{"compound": "monoclinic PdNiCo₆", "space_group": "Pm", "system": "Pm ordering, 56% unlike pairs", "method": "DFT-r2SCAN", "density [g cm⁻³]": 9.549, "average nearest-neighbour interatomic distance [angstrom]": 2.448, "lattice constant a [angstrom]": 5.062, "unit cell dimension b [angstrom]": 8.192, "cell length c [angstrom]": 6.648, "β (conventional cell) [deg]": 101.0}
{"compound": "hexagonal SnZnY", "space_group": "P6₃/mmc", "method": "DFT-PBEsol", "density [g cm⁻³]": 6.957, "average nearest-neighbour interatomic distance [angstrom]": 2.816, "lattice constant a [angstrom]": 4.549, "cell length c [angstrom]": 7.273, "mean Y-site bond distance (CN = 14) [angstrom]": 3.257}
{"compound": "orthorhombic Zr₂TaC", "space_group": "Cmmm", "method": "DFT-PBEsol", "density [g cm⁻³]": 9.049, "average nearest-neighbour interatomic distance [angstrom]": 2.203, "lattice constant a [angstrom]": 4.381, "unit cell dimension b [angstrom]": 9.826, "cell length c [angstrom]": 3.200, "mean Zr-site bond distance (CN = 2) [angstrom]": 2.216}
{"compound": "monoclinic Re₅Sc", "space_group": "C2/m", "method": "DFT-r2SCAN", "density [g cm⁻³]": 17.65, "average nearest-neighbour interatomic distance [angstrom]": 2.670, "lattice constant a [angstrom]": 9.915, "unit cell dimension b [angstrom]": 3.093, "cell length c [angstrom]": 6.333, "β (conventional cell) [deg]": 109.0}
{"compound": "orthorhombic BiWTi₂Zr₄", "space_group": "Amm2", "method": "DFT-r2SCAN", "density [g cm⁻³]": 8.508, "average nearest-neighbour interatomic distance [angstrom]": 2.884, "lattice constant a [angstrom]": 4.702, "unit cell dimension b [angstrom]": 7.174, "cell length c [angstrom]": 9.876, "mean W-site bond distance (CN = 14) [angstrom]": 3.216}
{"compound": "hexagonal Al₃Ru₆Y₂B", "space_group": "P6̄m2", "method": "DFT-r2SCAN", "density [g cm⁻³]": 7.578, "average nearest-neighbour interatomic distance [angstrom]": 2.479, "lattice constant a [angstrom]": 5.508, "cell length c [angstrom]": 7.307, "mean Ru-site bond distance (CN = 8) [angstrom]": 2.589}
{"compound": "hexagonal ordered Zr₀.₅Hf₀.₅Ga₂", "space_group": "P6/mmm", "method": "DFT-r2SCAN", "density [g cm⁻³]": 8.703, "average nearest-neighbour interatomic distance [angstrom]": 2.562, "lattice constant a [angstrom]": 4.081, "cell length c [angstrom]": 7.259, "mean Hf-site bond distance (CN = 14) [angstrom]": 3.057}
{"compound": "hexagonal W₃VSe₆Te₂", "space_group": "P6̄m2", "method": "r²SCAN+D3(BJ)", "density [g cm⁻³]": 8.519, "average nearest-neighbour interatomic distance [angstrom]": 2.569, "lattice constant a [angstrom]": 3.355, "cell length c [angstrom]": 26.63, "mean V-site bond distance (CN = 6) [angstrom]": 2.652}
{"compound": "orthorhombic Pb₂U", "space_group": "Cmmm", "method": "DFT-PBEsol", "density [g cm⁻³]": 13.72, "average nearest-neighbour interatomic distance [angstrom]": 3.234, "lattice constant a [angstrom]": 4.482, "unit cell dimension b [angstrom]": 14.76, "cell length c [angstrom]": 4.775, "mean Pb-site bond distance (CN = 12) [angstrom]": 3.345}
{"compound": "Ba3PtPd8", "space_group": "R-3m", "method": "DFT-r2SCAN", "density [g cm⁻³]": 9.914, "average nearest-neighbour interatomic distance [angstrom]": 2.846, "lattice constant a [angstrom]": 5.598, "cell length c [angstrom]": 27.01, "mean first-shell distance ⟨R⟩ for the Ba site [angstrom]": 3.411}
{"compound": "hexagonal Ru₂Ge", "space_group": "P6₃/mmc", "method": "DFT-r2SCAN", "density [g cm⁻³]": 10.84, "average nearest-neighbour interatomic distance [angstrom]": 2.531, "lattice constant a [angstrom]": 4.304, "cell length c [angstrom]": 5.247, "mean first-shell distance ⟨R⟩ for the Ru site [angstrom]": 2.741}
{"compound": "tetragonal Ga₂Y₂Si₂N", "space_group": "I4/mmm", "method": "DFT-r2SCAN", "density [g cm⁻³]": 5.012, "average nearest-neighbour interatomic distance [angstrom]": 2.355, "lattice constant a [angstrom]": 4.241, "cell length c [angstrom]": 14.27, "mean Si-site bond distance (CN = 9) [angstrom]": 2.926}
{"compound": "rhombohedral Ni₄LaSb₂", "space_group": "R3̄m", "method": "DFT-PBEsol", "density [g cm⁻³]": 8.552, "average nearest-neighbour interatomic distance [angstrom]": 2.586, "lattice constant a [angstrom]": 4.183, "cell length c [angstrom]": 23.73, "mean La-site bond distance (CN = 14) [angstrom]": 3.395}
{"compound": "rhombohedral SnZnPb₂Te₄", "space_group": "R3m", "method": "DFT-PBEsol", "density [g cm⁻³]": 7.681, "average nearest-neighbour interatomic distance [angstrom]": 3.055, "lattice constant a [angstrom]": 4.380, "cell length c [angstrom]": 43.29, "mean Zn-site bond distance (CN = 6) [angstrom]": 2.926}
{"compound": "monoclinic Tl₂S", "space_group": "C2/m", "method": "DFT-r2SCAN", "density [g cm⁻³]": 8.025, "average nearest-neighbour interatomic distance [angstrom]": 2.950, "lattice constant a [angstrom]": 14.35, "unit cell dimension b [angstrom]": 3.812, "cell length c [angstrom]": 7.150, "β (conventional cell) [deg]": 111.1, "experiment": "Tl2S (carlinite, R-3): density = 8.39 g/cm³ (single crystal)"}
{"compound": "orthorhombic GaAlCoY", "space_group": "Cmc2₁", "method": "DFT-r2SCAN", "density [g cm⁻³]": 5.843, "average nearest-neighbour interatomic distance [angstrom]": 2.529, "lattice constant a [angstrom]": 3.985, "unit cell dimension b [angstrom]": 10.12, "cell length c [angstrom]": 6.892, "mean Co-site bond distance (CN = 9) [angstrom]": 2.619}
{"compound": "tetragonal U₃Si₂B₂", "space_group": "I4/mmm", "method": "DFT-PBEsol", "density [g cm⁻³]": 11.91, "average nearest-neighbour interatomic distance [angstrom]": 2.179, "lattice constant a [angstrom]": 3.641, "cell length c [angstrom]": 16.66, "mean first-shell distance ⟨R⟩ for the B site [angstrom]": 1.974}
{"compound": "trigonal AlSBr", "space_group": "P3m1", "method": "HSE06+D3", "density [g cm⁻³]": 3.013, "average nearest-neighbour interatomic distance [angstrom]": 2.256, "lattice constant a [angstrom]": 3.663, "cell length c [angstrom]": 6.592, "min. NN distance for Al [angstrom]": 2.226}
{"compound": "monoclinic TiMo₃Se₄Te₄", "space_group": "Pm", "method": "r²SCAN+rVV10", "density [g cm⁻³]": 6.750, "average nearest-neighbour interatomic distance [angstrom]": 2.593, "lattice constant a [angstrom]": 6.027, "unit cell dimension b [angstrom]": 3.423, "cell length c [angstrom]": 13.87, "β (conventional cell) [deg]": 91.99}
{"compound": "orthorhombic Ta₂Co₄Si₃Ge", "space_group": "Amm2", "method": "DFT-r2SCAN", "density [g cm⁻³]": 9.845, "average nearest-neighbour interatomic distance [angstrom]": 2.313, "lattice constant a [angstrom]": 5.108, "unit cell dimension b [angstrom]": 5.107, "cell length c [angstrom]": 9.756, "mean Ta-site bond distance (CN = 16) [angstrom]": 2.920}
{"compound": "triclinic Zn₂Be₂HgSTe₄", "space_group": "P1", "method": "DFT-r2SCAN", "density [g cm⁻³]": 5.882, "average nearest-neighbour interatomic distance [angstrom]": 2.407, "lattice constant a [angstrom]": 7.166, "unit cell dimension b [angstrom]": 7.188, "cell length c [angstrom]": 10.96, "mean Be-site bond distance (CN = 4) [angstrom]": 2.431}
{"compound": "hexagonal Pb₃Si₃N₈", "space_group": "P6̄", "method": "DFT-r2SCAN", "density [g cm⁻³]": 7.028, "average nearest-neighbour interatomic distance [angstrom]": 1.849, "lattice constant a [angstrom]": 8.364, "cell length c [angstrom]": 3.190, "mean Pb-site bond distance (CN = 4) [angstrom]": 2.137}
{"compound": "trigonal AlIn₂As₃", "space_group": "P3̄m1", "method": "DFT-PBEsol", "density [g cm⁻³]": 6.317, "average nearest-neighbour interatomic distance [angstrom]": 2.726, "lattice constant a [angstrom]": 3.899, "cell length c [angstrom]": 9.610, "mean As-site bond distance (CN = 8) [angstrom]": 2.996}
{"compound": "tetragonal InRuHfSc", "space_group": "P4mm", "method": "DFT-r2SCAN", "density [g cm⁻³]": 9.464, "average nearest-neighbour interatomic distance [angstrom]": 2.857, "lattice constant a [angstrom]": 3.230, "cell length c [angstrom]": 7.387, "mean Hf-site bond distance (CN = 13) [angstrom]": 3.043}
{"compound": "orthorhombic Bi₂CaSr₂", "space_group": "Cmc2₁", "method": "DFT-PBEsol", "density [g cm⁻³]": 5.716, "average nearest-neighbour interatomic distance [angstrom]": 3.233, "lattice constant a [angstrom]": 5.120, "unit cell dimension b [angstrom]": 18.99, "cell length c [angstrom]": 7.570, "mean Ca-site bond distance (CN = 4) [angstrom]": 3.153}
{"compound": "tetragonal MoPb₂O₅", "space_group": "I4mm", "method": "DFT-HSE06", "density [g cm⁻³]": 6.276, "average nearest-neighbour interatomic distance [angstrom]": 1.965, "lattice constant a [angstrom]": 5.820, "cell length c [angstrom]": 9.223, "mean Pb-site bond distance (CN = 4) [angstrom]": 2.369, "experiment": "MoPb2O5 (C2/m): density = 7.1 g/cm³ (single crystal)"}
{"compound": "trigonal IrCo₂TiSi₅", "space_group": "P3m1", "method": "DFT-r2SCAN", "density [g cm⁻³]": 6.585, "average nearest-neighbour interatomic distance [angstrom]": 2.331, "lattice constant a [angstrom]": 3.867, "cell length c [angstrom]": 9.705, "mean Ir-site bond distance (CN = 8) [angstrom]": 2.474}
{"compound": "rhombohedral Ti₄C₃Pb", "space_group": "R3̄m", "method": "DFT-r2SCAN", "density [g cm⁻³]": 7.016, "average nearest-neighbour interatomic distance [angstrom]": 2.233, "lattice constant a [angstrom]": 3.154, "cell length c [angstrom]": 35.82, "mean Pb-site bond distance (CN = 12) [angstrom]": 3.098}
{"compound": "triclinic Co₅RuMoW", "space_group": "P1", "method": "DFT-r2SCAN", "density [g cm⁻³]": 11.96, "average nearest-neighbour interatomic distance [angstrom]": 2.497, "lattice constant a [angstrom]": 6.570, "unit cell dimension b [angstrom]": 6.576, "cell length c [angstrom]": 6.576}
{"compound": "trigonal CuCo", "space_group": "P3̄m1", "method": "DFT-PBEsol", "density [g cm⁻³]": 9.296, "average nearest-neighbour interatomic distance [angstrom]": 2.369, "lattice constant a [angstrom]": 3.969, "cell length c [angstrom]": 9.624, "mean Cu-site bond distance (CN = 8) [angstrom]": 2.429}
{"compound": "monoclinic AlAgCu₄", "space_group": "C2/m", "method": "DFT-PBEsol", "density [g cm⁻³]": 8.465, "average nearest-neighbour interatomic distance [angstrom]": 2.563, "lattice constant a [angstrom]": 8.403, "unit cell dimension b [angstrom]": 3.631, "cell length c [angstrom]": 5.309, "β (conventional cell) [deg]": 109.6}
{"compound": "CaSn2O5", "space_group": "C2/c", "method": "DFT-HSE06", "density [g cm⁻³]": 5.249, "average nearest-neighbour interatomic distance [angstrom]": 2.001, "lattice constant a [angstrom]": 6.955, "unit cell dimension b [angstrom]": 9.462, "cell length c [angstrom]": 7.503, "β (conventional cell) [deg]": 113.6}